First-principles data

crystal, system, functional, remark, result
clean GaAs(111)A-2×2, "neutral B atom on Ga's site, 1.66 nm² cell", RPBE//r²SCAN+rVV10, r2SCAN+rVV10 missed its lab check, segregation energy from the fifth atomic layer to the top atomic layer (negative if favourable) -0.01 eV; segregation energy from the fifth atomic layer to the third atomic layer (negative if favourable) -0.17 eV
clean AlN(11-20), "neutral B atom on Al's site, 1.07 nm² cell", RPBE//r²SCAN+rVV10, r2SCAN+rVV10 missed its lab check, segregation energy from the fifth atomic layer to the top atomic layer (negative if favourable) -2.17 eV; segregation energy from the fifth atomic layer to the second atomic layer (negative if favourable) -0.30 eV; segregation energy from the fifth atomic layer to the third atomic layer (negative if favourable) -0.03 eV; segregation energy from the fifth atomic layer to the fourth atomic layer (negative if favourable) -0.07 eV